Computed values

Within GGA-PBEsol, a neutral H interstitial in CaFeO3 in Pnma (40-atom cell) is found to have a DOS near E_F (about ±0.4 eV) of 0.370 states/eV per atom, a spin polarization near the Fermi level of -34.48 %, a M_tot per cell of 25 Bohr magnetons and a largest on-site spin moment of 2.565 Bohr magnetons.

Within MACE-MPA-0 (machine-learned potential), LiCd2GaS4 in I-42m is found to have a cell volume per atom of 23.4 A^3/atom.

A Cd substitutional on In (Cd_{In}) in InAu2 in Cmc21, orthorhombic (1 out of 12) was studied in HISS, where its DOS near E_F (about ±0.4 eV) equals 0.227 states/eV per atom.

A neutral missing O atom (v_{O}) (next to 1 Mn and 2 Ti) in MnTiO4 in Cccm, orthorhombic (36-atom cell, μ_i = μ_i(pure element)) was studied in r²SCAN, where its E_f equals 3.51 eV.